Computed values

With r2SCAN+U, we obtain for copper(II) pyrovanadate (Cu₂V₂O₇) in C2/m, monoclinic a nearest-neighbour V–O distance of 1.67 angstrom and a nearest-neighbour Cu–O distance of 1.91 angstrom.